DFT results

Q: What does transition-state theory on HSE06-D3(BJ)//r2SCAN+rVV10 give for SiCl4 adsorbed on amorphous Al2O3 with 7.2 OH per nm² (1.11 nm² cell, gas at 10 Pa) (remark: not checked against measurements; includes a surface proton's move; one patch of a glass that a learned potential made; the slab has a lower form)?
A: The log10 of the equilibrium fractional coverage by the intact molecule at 250 °C, ignoring reactions is -3.9.

Task: estimate the transition-state theory on HSE06-D3(BJ)//r2SCAN+rVV10 result for tricarbonyl(cycloheptatriene)molybdenum adsorbed on a full inhibitor layer of acetic acid (bound by AcOH + OH* → C2H3O2* + H2O; 3.4 per nm²), less one molecule per cell, on amorphous SiO2 with 4.1 OH per nm² (1.45 nm² cell, gas at 10 Pa) (remark: not checked against measurements; one patch of a glass that a learned potential made; the slab has a lower form; with estimated vibrations).
Answer: log10 of the equilibrium fractional coverage by the intact molecule at 250 °C, ignoring reactions -6.7

Q: What does transition-state theory on rev-vdW-DF2//r2SCAN+rVV10 give for methoxo(methyl)bis(methylcyclopentadienyl)hafnium adsorbed on a full inhibitor layer of butanethiol (bound by BuSH → C4H9* + S* + ½ H2; 2.7 per nm²) on bare (110) face of tungsten (1.48 nm² cell, gas at 10 Pa) (remark: not checked against measurements; with estimated vibrations)?
A: The log10 of the equilibrium fractional coverage by the intact molecule at 250 °C, ignoring reactions is -8.0.

Task: estimate the transition-state theory on rev-vdW-DF2//r2SCAN+rVV10 result for (ethylcyclopentadienyl)(pyrrolyl)ruthenium adsorbed on a full inhibitor layer of butanethiol (bound by BuSH → C4H9S* + ½ H2; 5.7 per nm²), less one molecule per cell, on bare Ru(0001) (1.57 nm² cell, gas at 10 Pa) (remark: not checked against measurements; with estimated vibrations).
Answer: log10 of the equilibrium fractional coverage by the intact molecule at 250 °C, ignoring reactions -9.4

Q: What does transition-state theory on ωB97M-V//r2SCAN+rVV10 give for dichlorobis(cyclopentadienyl)hafnium adsorbed on a full inhibitor layer of acetylacetone (enol) (bound by Hacac + NH2* → C5H7O2* + NH3; 3.4 per nm²), less one molecule per cell, on a-Si3N4 with 4.3 NH2/nm² and 4.3 NH/nm² (1.16 nm² cell, gas at 10 Pa) (remark: not checked against measurements; one patch of a glass that a learned potential made; the slab has a lower form; with estimated vibrations)?
A: The log10 of the equilibrium fractional coverage by the intact molecule at 250 °C, ignoring reactions is -3.9.